| Formula | Symmetry | Functional | Remark | Calculated band gap [eV] |
|---|---|---|---|---|
| V3(PO4)2 | P21/c | r²SCAN+U | - | 2.28 |
| potassium silver manganese chloride (KAg2MnCl6) | #1 | HSE06 | - | 0.00 |
| TiFeGe | P-62m | r²SCAN | - | 0.00 |
| sodium yttrium fluoride (Na2YF6) | #189 | HSE06 | - | 0.00 |
| rubidium lanthanum gadolinium oxide (Rb2LaGdO4) | #164 | HSE06 | - | 5.00 |
| intermetallic NbNi2Ru | #123 | r²SCAN | - | 0.00 |
| intermetallic CaFe2Ga3 | #63 | r²SCAN | - | 0.00 |
| HfGeBr6 | #12 | HSE06 | - | 3.12 |
| rubidium thallium beryllium fluoride (Rb3TlBe2F8) | #164 | HSE06 | - | 6.28 |
| NaAlSi3O8 | #2 | HSE06 | - | 6.87 |
| sodium europium platinum phosphide (NaEuPt2P2) | #194 | r²SCAN | - | 0.00 |
| Rb2MgU2Se6 | C2/m | HSE06 | - | 2.05 |
| Cs2PtI2Cl4 | #139 | HSE06 | - | 0.60 |
| Tl3U2NpSe6 | C2/m | HSE06 | - | 1.01 |
| indium rhodium oxide (In2Rh2O7) | #227 | r²SCAN | - | 0.00 |
| rubidium potassium thallium bromide (Rb3KTl2Br6) | #12 | HSE06 | - | 4.52 |
| sodium dysprosium bismuth selenide (Na3DyBi2Se6) | #12 | r²SCAN+rVV10 | 4f levels left out | 2.13 |
| intermetallic CoRh3 | #194 | HSE06 | - | 0.00 |
| KTl2AlF6 | Fm-3m | HSE06 | - | 5.86 |
| potassium lithium titanium phosphide (K2LiTiP2) | #72 | HSE06 | - | 1.56 |
| potassium silver rhodium bromide (K2AgRhBr6) | #164 | HSE06 | - | 2.26 |
| C8H18N2S | #2 | HSE06 | - | 3.89 |
| rock-salt TmN | - | HSE06 | 4f levels left out | 1.00 |
| potassium gallium chloride (KGaCl4) | #62 | HSE06 | - | 6.03 |